Simulation summary

Crystal; Symmetry; System; Theory; Remark; Result
interstitial H in amorphous In-Ga-O with an In/Ga atomic ratio of 3/1; -; number of atoms: 180, sample index: 3; r2SCAN + transition-state theory; "a learned potential made the glass; the activation energy is too high, to judge by measurements"; "Arrhenius activation energy of the defect diffusivity (q = +1, 100–400 °C) 1.10 eV; log10 of the pre-exponential factor of the diffusion coefficient in cm²/s, q = +1, from 100 to 400 °C -1.6"
gaseous CoI3; -; name: cobalt triiodide; ωB97M-V without VV10//ωB97X-D3(BJ); not checked against measurements; mean static electronic polarizability volume α′ 24.3 Å^3
interstitial O in non-crystalline InGaZnO4; -; at a site where it rests at charge 0 as a peroxide ion, with O bonded to Ga at 2.05 Å, and O bonded to In at 2.15 Å, In at 2.21 Å, In at 2.65 Å; DD-PBE0; "a learned potential made the glass; not checked against measurements, and a related check on crystals missed; one site in one model"; "charge-state transition level (0/−2) under the CBM 1.16 eV; charge-state transition level (0/−2) referenced to the VBM 2.27 eV"
the gas-phase reaction BEt3 + H2O → BEt2(OH) + C2H6; -; -; ωB97M(2)//PBE0-D3(BJ); "not checked against measurements; the barrier from the reactants' complex may be much higher"; ΔH^‡ at 298 K for one step, referenced to isolated reactants 88.4 kJ/mol
short-circuited SrNbO3/KNbO3/SrNbO3 (001) capacitor with a tetragonal P4mm film and SrO-terminated electrodes; -; 17 cation-containing layers, NbO2 facing the electrodes, cubic SrNbO3 perovskite strained into registry with the film, atomically abrupt, monodomain; TASK on r2SCAN+rVV10 geometries; "the same calculation in r2SCAN+rVV10 missed its lab check; sensitive to the k-mesh; carriers spilled into the film in r2SCAN+rVV10, so barriers and fields reflect a pinned band edge, not the interface; rough, as the potential in the film isn't linear; includes any change in the interface's bonding"; electron barrier change ΔΦ_n upon polarization switching (away from the electrode minus toward it) -0.11 eV
clean Mo(110) vs. a-Si3N4 bearing 4.3 NH2/nm² and 4.3 NH/nm²; -; "initial uptake of MoCl5 after the inhibitor diethyl disulfide (100 Pa; a layer with a one-molecule gap in each cell wherever it stays), precursor supplied at 10 Pa"; transition-state theory on r2SCAN+rVV10 (no better than guessing on published processes); "this method missed its lab check on sticking probabilities; first steps on ideal surfaces, not a film's selectivity; one patch of a glass that a learned potential made; the slab has a lower form; this approach missed its lab check on selectivity; uptake on Mo(110) is rough; uptake on Si3N4 may be too high"; "log10[uptake rate on Mo(110) / uptake rate on Si3N4] at 250 °C 0.0; log10[uptake rate on Mo(110) / uptake rate on Si3N4] at 400 °C 0.1; log10[uptake rate on Mo(110) / uptake rate on Si3N4] at 550 °C 0.5"
Ge; #227; P_Ge at the (111) extrinsic stacking fault, charge state 0, carrier included as in heavily doped material, relative to the bulk site; PBEsol on rescaled r2SCAN geometries (VASP); not checked against measurements; "segregation energy in a cubic-stacked layer 1.2 Å from the fault centre -0.004 eV; E_site at d = 2.0 Å from the fault center (hexagonal layer) -0.012 eV; segregation energy in a cubic-stacked layer 5.3 Å from the fault centre -0.026 eV"
polar orthorhombic (Pca21) Hf0.5Zr0.5O2 with Sr on 3.12% of the cation sites and compensating vacancies on 1.56% of the O sites; -; (111)-oriented film at 0% biaxial strain, single Zr16Hf15SrO63 special quasirandom structure; r2SCAN meta-GGA; not checked against measurements; "lattice parameter a 5.275 angstrom; cell parameter b 5.060 angstrom; lattice constant c 5.102 angstrom"
gaseous WOS; -; name: oxosulfidotungsten; ωB97X-D3(BJ); a ground state's spin is unsure; "W–O distance 1.679 angstrom; W–S distance 2.096 angstrom; O–W–S valence angle 109 degrees"
Ag in place of one Ir atom 1.8 Å below the Ir(100) surface; -; -; r2SCAN+rVV10 on rescaled rev-vdW-DF2 geometries; "the same calculation in rev-vdW-DF2 missed its lab check on pure metals; the real surface reconstructs, unlike this one"; "substitutional formation energy E_form (Ag supplied by solid silver, Ir removed to solid iridium) 1.76 eV; impurity segregation energy, E(this site) − E(same site type 3.8 Å deep) 0.35 eV"
Rh/Mo(100) (single adatom); -; -; transition-state theory on PBEsol; "the same calculation in r2SCAN+rVV10 missed its lab check on barriers; a lower route may have been missed; probably depends on the cell's size; the prefactor is assumed, and may be tenfold off"; "surface exchange rate per path for the adatom at 25 °C 0.00012 s⁻¹; surface exchange rate per path for the adatom at 100 °C 0.23 s⁻¹; surface exchange rate per path for the adatom at 250 °C 1200 s⁻¹; surface exchange rate per path for the adatom at 400 °C 140000 s⁻¹"
4H-CSi; -; interstitial Mo atom (Mo_i), 4H phase, neutral defects at a density of 1×10^20 cm^-3, orientationally averaged; HSE06 (partly with r2SCAN force constants) + T-matrix and Boltzmann transport; "the same calculation in r2SCAN missed its lab check; from a small supercell, whose images affect the defect strongly"; "phonon thermal conductivity k_ph at room temperature for a Casimir length of 20 nm 21.0 W/m-K; phonon thermal conductivity k_ph at room temperature for a Casimir length of 100 nm 39.3 W/m-K; phonon thermal conductivity k_ph at room temperature for a Casimir length of 1000 nm 67.4 W/m-K"
SiClCH2CHCH2 on the Ni/Si-terminated (111) surface of NiSi; -; -; rev-vdW-DF2; "this method missed its lab check; the surface itself rearranges"; formation energy ΔE_f with respect to gaseous CH4, SiH4, HCl and H2 0.00 eV
diamond cubic Si; Fd-3m; vacancy of Si next to interstitial H, charge 0, Cs symmetry, local vibrational mode: the highest of 3, mainly a stretch of Si-H; r2SCAN meta-GGA; -; "ν_harm 2160 cm^-1; harmonic frequency calculated in the 64-atom host supercell with one k-point 2124 cm^-1; harmonic LVM frequency ω after D-for-H substitution at the defect 1552 cm^-1; ω_harm (²⁸Si → ³⁰Si at one Si 1.49 Å from defect H) 2158 cm^-1"
AlMe3 adsorbed on hydroxylated α-Al2O3(0001), with 5.1 terminal OH and 5.1 bridging OH per nm²; -; molecular adsorption, coverage 0.73 nm⁻²; RPBE-D3//r2SCAN+rVV10; not checked against measurements; E_ads (vs. ½ Al2Me6) -0.78 eV
the gas-phase reaction Ta(vinyl)Cl4 → TaHCl4 + C2H2; -; -; PBE0-D3(BJ); -; "absolute wavenumber of the transition state's imaginary normal mode 234 cm^-1; breaking C-H bond length in the transition state 1.876 angstrom; breaking Ta-C bond length in the transition state 2.528 angstrom; TS Ta-H bond distance (bond being made) 1.752 angstrom"
S at the Σ9 (221)[1-10] symmetric tilt grain boundary in fcc Ag; -; one solute atom per 0.76 nm²; r2SCAN meta-GGA; only its sign was checked against measurements; "Rice-Wang ΔW_sep per solute, no solute migration to a better surface site after cleavage (< 0 embrittling) -0.74 eV; change in work of separation per unit area (solute left in its as-cleaved position) -0.16 J/m²"
α-cristobalite SiO2(101) with 4.9 single silanols per nm²; -; "C atom (in C3H8ClOSi; bonded to 2 H, C and Si) of the adsorbed product of the step O-Si(nPr)Cl2* + H2O → O-Si(nPr)Cl(OH)* + HCl (earlier: Si(nPr)Cl3 binds at O-H and loses Cl as HCl), coverage 0.61 per nm²"; r2SCAN ΔSCF on r2SCAN+rVV10 geometries; "not checked against measurements; the product may have lower forms"; "core-level C 1s binding-energy shift (relative to C bonded to 2 H, C and Si in gaseous Si(nPr)Cl3) -0.67 eV; initial-state part of the C 1s shift (relative to C bonded to 2 H, C and Si in gaseous Si(nPr)Cl3) -0.23 eV; final-state (screening) part of the C 1s shift (relative to C bonded to 2 H, C and Si in gaseous Si(nPr)Cl3) -0.44 eV"
Au; #225; freestanding 3.1-nm-thick (111)-oriented thin film, 13-layer slab at 300 K, current in the [10-1] direction; RPBE on rescaled r2SCAN geometries; not checked against measurements; "ballistic-limit G/W (chemical potential shift Δμ = -0.2 eV) 34.3 G₀/nm; ballistic-limit G/W (chemical potential shift Δμ = -0.1 eV) 34.6 G₀/nm; ballistic-limit G/W (chemical potential shift Δμ = +0.1 eV) 35.5 G₀/nm; ballistic-limit G/W (chemical potential shift Δμ = +0.2 eV) 35.9 G₀/nm"
bare germanium (001) wafer surface, 2×1 reconstructed; -; "reaction PH3(g) → PH2* + H* (dissociative adsorption; PH2 goes to the Ga atom and H to the Ge atom) at the two atoms of one dimer (bare Ge and bare Ga), cell cross-section 2.56 nm² parallel to the surface"; rev-vdW-DF2//r2SCAN+rVV10; not checked against measurements; ΔE_rxn from the separated reactants to the product -0.82 eV
the gas-phase silylation SiH2Cl2 + Si2H6 → SiH3SiHCl2 + SiH4; -; -; ωB97X-D3(BJ); -; "activation entropy at 298 K and 1 bar relative to the separated reactants on the singlet surface -170.0 J/(mol K); ΔZPE‡ (singlet, relative to separated reactants) 8.6 kJ/mol"
a-Ta2O5 with an OH site density of 4.7 sites/nm²; -; "reaction MoCl5 → MoCl4* + Cl* at a full inhibitor layer of acetylacetone (enol) (bound by Hacac + OH* → C5H7O2* + H2O; 3.1 per nm²), less one molecule per cell,, cell footprint 1.27 nm²"; optB88-vdW//r2SCAN+rVV10; "not checked against measurements; a product has no bond to the surface, and might desorb; one patch of a glass that a learned potential made; other bonds change too; the reference layer relaxed to a lower form; the slab has a lower form"; E(adsorbed products) − E(separated reactants) -2.06 eV
zinc-blende InP; -; Bi dopant on an In site (BiIn), neutral defects at 1e20 cm⁻³; r2SCAN + T-matrix and Boltzmann transport; this method missed its lab check; "defect contribution to the mean phonon scattering rate at 0.5 THz 0.32 ns⁻¹; defect contribution to the mean phonon scattering rate at 1 THz 11 ns⁻¹; defect contribution to the mean phonon scattering rate at 1.5 THz 160 ns⁻¹; defect contribution to the mean phonon scattering rate at 2 THz 55 ns⁻¹; defect contribution to the mean phonon scattering rate at 3 THz 28 ns⁻¹"
W; Im-3m; Ga on W's site at the 1/2⟨111⟩ edge dislocation, Burgers vector 1/2⟨111⟩, line along ⟨112⟩, glide plane (110), one defect per 7.7 Å of line; RPBE on PBEsol geometries; the same calculation in r2SCAN missed its lab check; dislocation binding energy E_b (E_b > 0 means attraction) 0.97 eV